(101)-oriented alpha-cristobalite SiO₂ with 4.9 Q3 Si-OH surface sites per nm², band of the O-H stretch of weakly hydrogen-bonded OH bonded to Si (the higher in wavenumber of 2 such; one mode per cell) at the reacting site before the step O-Hf(C5H5)2Cl* + H2O → O-Hf(C5H5)2(OH)* + HCl (earlier: HfCp2Cl2 binds at O-H and loses Cl as HCl), simulation cell of 1.6 nm²
functional: rev-vdW-DF2
bond length averaged over the stretching bonds: 0.978 angstrom